Compound & Case & Method & Remark & Result \\
\hline
one Al atom on free-standing monolayer h-BN with a six-atom hole (one ring) whose 6 rim atoms each carry one H & where it lands & r²SCAN+rVV10 & - & Bader charge of Al 0.50 e; Hirshfeld moment of Al 0.45 μB; net spin moment 1 μB; shortest Al-N distance 2.33 Å; shortest Al-B distance 2.42 Å \\
bare α-Al2O3(0001) & surface Al atom (bonded to 3 O, and to Cl of the adsorbate; 0.4 Å above the adsorbate-free surface's top heavy atom; one of 3 alike) beside intact adsorbed HfCl4, coverage 0.73 per nm² & r²SCAN on r²SCAN+rVV10 geometries & at best metastable, as a reacted form is lower & Bader charge of Al (ground state) 2.46 e; Bader charge of Al (with the core hole, counting its charge) 2.86 e \\
an extra Al atom in amorphous Nb2O5 & charge +3, mean over cells & r2SCAN & a learned potential made the glass & Bader charge of Al (at the transition state of migration) 2.58 e; net spin moment (at the transition state of migration) 0 μB; distance from Al to its nearest atom (at the transition state of migration) 1.76 Å; strain energy of the glass (at the transition state of migration) 5.04 eV \\
bare (0001)-oriented β-Si$_{3}$N$_{4}$ surface & Al atom (bonded to 3 Cl, and to N of the surface) of intact adsorbed AlCl3, 0.67 nm⁻² coverage & r²SCAN on r²SCAN+rVV10 geometries & the surface is metastable, as it has a lower form; at best metastable, as a reacted form is lower & Bader charge of Al (ground state) 2.39 e; Bader charge of Al (with the core hole, counting its charge) 2.58 e; adsorbate's gain of Bader electrons with the core hole (which overstates the charge transfer) 0.31 \\